Calculated properties

Q: What does HSE06 ΔSCF on r2SCAN geometries give for an In atom (neighbours O at 2.11, 2.12, 2.13, 2.24, 2.26 and 2.34 Å; nearest metal Zn at 2.94 Å; 2.69 Å from the defect) at interstitial H (charge +1; as a hydroxyl; nearest metals Zn at 2.5 Å, Zn at 2.5 Å, In at 2.7 Å, In at 2.7 Å and In at 2.8 Å) in amorphous InZnO_x (In/Zn = 5/1) (remark: not checked against measurements; a learned potential made the glass; without the cell's charged background, about 0.2 eV higher per unit of positive charge)?
A: The core-level In 3d binding-energy shift (relative to its element's mean in the defect-free film) is -0.22 eV.

Task: estimate the PBEsol on HSE06 geometries result for C on N's site next to C on N's site in Si2N2O (Cmc21) (charge -1, spin 1/2, about C1 symmetry).
Answer: net spin on all the C atoms 0.79 electrons, net spin on all the N atoms 0.07 electrons, net spin on all the O atoms 0.06 electrons and net spin on all the Si atoms 0.08 electrons

Task: estimate the r2SCAN+rVV10 result for Hf0.5Zr0.5O2 in space group Pca2₁ (No. 29) (on a (011) polar-phase template at +3% epitaxial strain, in its own energetically favored orientation, one Hf16Zr16O64 quasirandom configuration).
Answer: mean Bader charge of Hf 2.73 e, mean Bader charge of Zr 2.69 e and mean Bader charge of O -1.36 e

Q: What does r2SCAN with semicore states give for an O atom (bonded to 4 In at 2.11 to 2.31 Å) in amorphous InGaO_x (In/Ga = 3/1) (melt-quench model no. 5, without defects) (remark: such values missed their lab check; a learned potential made the glass)?
A: The quadrupole coupling C_Q of ¹⁷O is -2.24 MHz.

Task: estimate the rev-vdW-DF2 result for *CH3OH → *CH2OH + *H on CH2CHCH2*-precovered Mo(321), 2.7 CH2CHCH2* nm⁻² (slab cell with a surface area of 1.11 nm²) (remark: the layer rearranges into a higher form than its reference, and a lower one may exist).
Answer: C-H distance in the transition state (breaking bond) 1.45 Å, magnitude of the transition state's imaginary frequency (rigid slab) 997 cm-1, net Bader charge on the adsorbate in the transition state -0.38 e and zero-point correction to the forward barrier -0.16 eV

Q: What does ωB97M-V/SMD//B3LYP-D4 give for Si-H oxidation in SiH(GeH3)2-H (SiGe model cluster) by CH3COOOH(aq) (one-step oxidation, [etchant] = 1 M, 3 extra explicit H2O) (remark: this method missed its lab check)?
A: The gas-phase electronic part of the Gibbs energy barrier at 25 °C is 133.5 kJ/mol, the continuum solvation part of the Gibbs energy barrier at 25 °C is -34.8 kJ/mol and the zero-point part of the Gibbs energy barrier at 25 °C is -4.8 kJ/mol.

Task: estimate the r2SCAN+rVV10 result for the etch step (*Ge)(*GeH)(*Si)Si(OH) + H2O(g) + H2O(g) → (*Ge)(*Si)Si(OH)2 + *GeH2 + H2O(g) (H2O breaking the Si-Ge dimer bond, with a second H2O as the proton's relay) on Si0.5Ge0.5(100)-(2×1), with one H on each dimer atom (at the Si that starts bonded to O at 1.66, Si at 2.36, Ge at 2.40 and Ge at 2.46 Å, whose 2.46 Å bond breaks, 1.22 nm² cell) (remark: one random arrangement of the alloy; the saddle may be that of another motion).
Answer: Si-O distance at the transition state (a bond that the reaction forms) 1.79 Å, O-H distance at the transition state (a bond that the reaction forms) 1.40 Å, Ge-H distance at the transition state (a bond that the reaction forms) 2.45 Å, O-H distance at the transition state (a bond that the reaction breaks, shorter of two) 0.98 Å, O-H distance at the transition state (a bond that the reaction breaks, longer of two) 1.07 Å and Si-Ge distance at the transition state (a bond that the reaction breaks) 3.58 Å

Q: What does harmonic transition-state theory on optB88-vdW//rev-vdW-DF2 give for the reaction Ir(cyclo[C(CHCH3)CHCHCHCH])(cod)* → Ir(cod)* + cyclo[C(CHCH3)CHCHCHCH]* on Ir(111) (cod: 1,5-cyclooctadiene) (remark: the same calculation in rev-vdW-DF2 missed its lab check on barriers; an adsorbate's ring lies on the surface, and has nearly left its metal)?
A: The log10 of the forward rate constant in s⁻¹ (200 °C) is 10.2, the log10 of the forward rate constant in s⁻¹ (300 °C) is 10.8 and the log10 of the forward rate constant in s⁻¹ (400 °C) is 11.2.

Task: estimate the r2SCAN ΔSCF on HSE06 geometries result for an O atom (bonded to 4 Hf at 2.07 to 2.35 Å; 2.6 Å from the defect's centre; 2.4 Å into the monoclinic HfO2 from the interface) at an O vacancy (charge +2; 3.5 Å into the monoclinic HfO2 from the interface) in a stack of amorphous SiO2 with a monoclinic HfO2(001) overlayer (remark: atoms' shifts narrowly missed their lab check; one small model of the interface; atoms move off their sites; the defect has rebonded away from its first site).
Answer: core-level O 1s binding-energy shift (relative to the mean line inside the monoclinic HfO2 without the defect) 1.19 eV

Q: What does HISS give for Hg_Ge in rutile germanium dioxide (spin magnetic moments of 2 and 1 μB in charge states 0 and -1, respectively) (remark: such barriers missed their lab check, and real ones can be far lower)?
A: The Marcus capture barrier (electron capture at charge 0) is 1.07 eV, the classical capture barrier from the configuration-coordinate curves (hole capture at charge -1) is 0.48 eV and the Marcus capture barrier (hole capture at charge -1) is 0.38 eV.

Q: What does LAK on r2SCAN geometries give for an O atom (bonded to 1 In and 3 Zn at 1.97 to 2.22 Å) in amorphous In-Zn oxide (In:Zn = 1:3) (defect-free, quenched sample 5) (remark: such values missed their lab check; a learned potential made the glass)?
A: The quadrupole coupling C_Q of ¹⁷O is -2.02 MHz.

Task: estimate the HSE06 result for Ti_i in diamond-cubic germanium (Fd-3m) (at the measured lattice, charge +2, spin 1, about C3v symmetry, nucleus: Ge with 4 Ge at 2.45 to 2.57 Å and 1 Ti at 2.83 Å, 2.83 Å from the atom with the most spin, mean of 3 alike) (remark: the isotropic part lacks core polarization).
Answer: principal ⁷³Ge hyperfine value (smallest in size) 0.83 MHz, principal ⁷³Ge hyperfine value (middle in size) 2.46 MHz and principal ⁷³Ge hyperfine value (largest in size) 2.90 MHz

Q: What does r2SCAN+rVV10 give for the band of the Si-O stretch of OH bonded to Si (mixed with the motion of the slab's own bonds; one mode per cell) at the reacting site after the step O-HfCl3* + H2 → O-HfHCl2* + HCl (earlier: HfCl4 binds at O-H and loses Cl as HCl) on OH-terminated α-cristobalite SiO2(101) with 4.9 single Si-OH groups per nm² (1.6 nm² per periodic cell) (remark: such values missed their lab check in r2SCAN+rVV10; the product may have lower forms)?
A: The harmonic wavenumber is 927 cm-1 and the harmonic wavenumber with D in place of H is 904 cm-1.

Task: estimate the harmonic transition-state theory on RPBE//rev-vdW-DF2 result for the formation of Al(CH3CH(CH2)CH3)2* and (Cp)* from Al(CH3CH(CH2)CH3)2(Cp)* on IrAl(110) terminated by both Al and Ir atoms (remark: an adsorbate's ring lies on the surface, and has nearly left its metal).
Answer: log10 of the forward rate constant in s⁻¹ (200 °C) 9.9, log10 of the forward rate constant in s⁻¹ (300 °C) 10.6 and log10 of the forward rate constant in s⁻¹ (400 °C) 11.1

Task: estimate the result of a mean-field microkinetic model on RPBE//rev-vdW-DF2 (worse than guessing on published processes) for thermal ALD of CoSi on Co/Si-terminated CoSi(100) from Co(iPr-amd)2, then Si2Cl6, then H2 (doses: 10 Pa for 2 s then 100 Pa for 10 s then 100 Pa for 10 s, with 5 s purges, iPr-amd: N,N'-diisopropylacetamidinate) (remark: this model missed its lab check; growth from the precursor alone may be false; the precursor already loosens a ligand as it lands; the model has no sink for the precursor's carbon, so any that stays limits growth; the precursor may be bound too weakly, as this method favours another spin; no growth of CoSi; that may be false, as this functional puts deposition too far uphill).
Answer: net Co growth per cycle (400 °C) 0.00 atoms/nm² and net Si growth per cycle (400 °C) 0.00 atoms/nm²

Q: What does TASK on r2SCAN geometries give for CdTe (F-43m) at a substitutional Cl doping level of 9.0×10²⁰ cm⁻³ (Te-site dopant fraction x = 6.25%) (ordered neutral dopants, r2SCAN+rVV10 lattice parameters of the pristine host, spin-orbit coupling neglected) (remark: the same calculation in HSE06 missed its lab check)?
A: The rise of the absorption edge (undoped host with as many electrons in rigid bands) is 1.147 eV, the optical effective mass (undoped host with as many electrons in rigid bands) is 0.421 m_e and the unscreened plasma energy (undoped host with as many electrons in rigid bands) is 1.72 eV.